crystal & space group & method & average effective mass of holes with the HSE06 hybrid functional [mₑ] \\
\hline
tetragonal HLiS & No. 129 & HSE06 with spin-orbit coupling where it matters, averaged at 300 K, over all directions & 1.73 \\